Computed values

At the PBEsol, harmonic level, NaHgBi [No. 216] shows a PBEsol frequency of the lowest zone-center optical mode (imaginary given as negative) of 85 1/cm, a highest Γ-point phonon frequency without LO-TO splitting (PBEsol) of 151 1/cm, a PBEsol frequency of the softest cell-doubling mode (negative values denote imaginary modes) of 30 1/cm, a GGA-PBEsol frequency of the leading phonon instability (negative, 0 if absent) of 0 1/cm, a PBEsol highest phonon frequency ω_max of 163 1/cm and a ⟨ωph⟩ from PBEsol of 93 1/cm.